Simulation summary

* bare Ta(110) slab, reacted C2H4 (split into C2H2 (on Ta) and 2 × H (on Ta)), surface concentration Γ = 0.81 nm⁻²: r2SCAN on r2SCAN+rVV10 geometries (remark: other products may be lower) work function with the adsorbate present 4.55 eV
* bare Cu(100) slab, intact adsorbed SiMe3Cl, surface concentration Γ = 0.99 nm⁻²: r2SCAN on r2SCAN+rVV10 geometries work function with the adsorbate present 3.56 eV
* bare Pd(111) slab, intact adsorbed EtSH, surface concentration Γ = 0.95 nm⁻²: r2SCAN on r2SCAN+rVV10 geometries work function with the adsorbate present 4.19 eV
* bare Ir(111), adsorbed product of the step NMe2* → MeN=CH2* + H* (earlier: NMe2 is adsorbed alone), coverage 0.98 per nm²: r2SCAN on r2SCAN+rVV10 geometries (remark: the product may have lower forms) work function with the adsorbate present 4.74 eV